{"compound": "diamond cubic Si", "system": "substitutional Ni impurity (Ni_Si), charge -2, spin 1, about C3v symmetry, nucleus: Si with 4 Si at 2.36 to 2.37 Å, 3.8 Å from the atom with the most spin, mean of 6 alike", "method": "HSE06 hybrid DFT", "remark": "the isotropic part lacks core polarization", "A_iso(²⁹Si) [MHz]": -13.7, "b(²⁹Si) (A∥ = a + 2b) [MHz]": -1.42}